According to HSE06, a pair made of a missing O atom and a missing O atom in ferroelectric orthorhombic hafnium oxide (ground-state structure at each charge state q) (remark: the pair may not be bound; not checked against measurements) has a lowest diagonal component of the elastic dipole tensor in its principal axes, for charge state +2 and a Fermi level at the valence band edge (positive if it swells the crystal) of -3.3 eV, a middle of the three eigenvalues of the elastic dipole P, charge state q = +2, Fermi level pinned at the VBM, P > 0 for expansion of -1.0 eV and an elastic dipole tensor, max. principal value (q = +2, E_F at VBM, > 0 for expansion) of 1.9 eV. At the r2SCAN level, interstitial B in diamond cubic Si [Fd-3m] (in the lowest form on its migration path) (remark: this method missed its lab check) shows a lowest diagonal component of the elastic dipole tensor in its principal axes, for charge state -1 and a Fermi level at the valence band edge (positive if it swells the crystal) of -7.2 eV, a middle of the three eigenvalues of the elastic dipole P, charge state q = -1, Fermi level pinned at the VBM, P > 0 for expansion of -6.4 eV and an elastic dipole tensor, max. principal value (q = -1, E_F at VBM, > 0 for expansion) of 14.8 eV. According to PBEsol, interstitial Fe in 4H-silicon carbide (at the lowest point of the migration energy curve) (remark: a rival form or path lies close; the supercell may bias an open shell's anisotropy; not checked against measurements) has a P_min (q = 0), lowest principal value of the elastic dipole tensor P_ij (P > 0 for expansion) of 11.4 eV, a middle principal value of the elastic dipole tensor P_ij at q = 0 (positive = expands the crystal) of 13.4 eV and a maximum eigenvalue of the elastic dipole tensor P_ij for q = 0 (positive = expansive) of 13.4 eV. At the r2SCAN level, interstitial C in wurtzite AlN [P63mc] (in its lowest form at each charge) (remark: not checked against measurements) shows a lowest diagonal component of the elastic dipole tensor in its principal axes, for charge state +1 and a Fermi level at the valence band edge (positive if it swells the crystal) of 12.1 eV, a middle of the three eigenvalues of the elastic dipole P, charge state q = +1, Fermi level pinned at the VBM, P > 0 for expansion of 14.6 eV and an elastic dipole tensor, max. principal value (q = +1, E_F at VBM, > 0 for expansion) of 24.9 eV. At the r2SCAN level, a pair made of a missing N atom and a missing Ga atom in GaN (gallium nitride) (ground-state structure at each charge state q) (remark: not checked against measurements) shows a lowest diagonal component of the elastic dipole tensor in its principal axes, for charge state -1 and a Fermi level at the valence band edge (positive if it swells the crystal) of -7.7 eV, a middle of the three eigenvalues of the elastic dipole P, charge state q = -1, Fermi level pinned at the VBM, P > 0 for expansion of -2.6 eV and an elastic dipole tensor, max. principal value (q = -1, E_F at VBM, > 0 for expansion) of 0.9 eV. At the DD-r²SCAN level, Re on the Ga site in monoclinic gallium oxide (ground-state structure at each charge state q) (remark: the supercell may bias an open shell's anisotropy; not checked against measurements) shows a lowest diagonal component of the elastic dipole tensor in its principal axes, for charge state +3 and a Fermi level at the valence band edge (positive if it swells the crystal) of 3.0 eV, a middle of the three eigenvalues of the elastic dipole P, charge state q = +3, Fermi level pinned at the VBM, P > 0 for expansion of 9.3 eV and an elastic dipole tensor, max. principal value (q = +3, E_F at VBM, > 0 for expansion) of 11.4 eV. According to DD-r²SCAN, a pair made of the O self-interstitial and C on the Al site in alpha-alumina [R-3c, #167] (ground-state structure at each charge state q) (remark: not checked against measurements) has a lowest diagonal component of the elastic dipole tensor in its principal axes, for charge state -1 and a Fermi level at the valence band edge (positive if it swells the crystal) of 8.3 eV, a middle of the three eigenvalues of the elastic dipole P, charge state q = -1, Fermi level pinned at the VBM, P > 0 for expansion of 29.2 eV and an elastic dipole tensor, max. principal value (q = -1, E_F at VBM, > 0 for expansion) of 39.5 eV.